DFT results

## Al3Sc in Pm-3m, zinc atoms randomly occupying aluminum lattice sites, defect-to-lattice-site ratio 12.0:100, corresponding to 16% of the aluminum positions
GGA-PBEsol results
typical nearest-neighbor distance d(Zn–Zn): 2.86 angstrom
typical separation of Zn from its nearest Sc neighbour: 2.87 angstrom
typical separation of Zn from its nearest Al neighbour: 2.83 angstrom
typical nearest-neighbor distance d(Sc–Sc): 4.03 angstrom
typical separation of Sc from its nearest Al neighbour: 2.86 angstrom
typical nearest-neighbor distance d(Al–Al): 2.85 angstrom